Compound; Symmetry; Theory; Remark; Energy of mixing from Cs2MgCdAs2 and Cs2MgCdSb2 in the P-4m2 structure [meV/atom]
Cs4Mg2Cd2SbAs3; Fmm2; HSE06; doubtful: it includes the strain energy of another functional's geometry; 9.145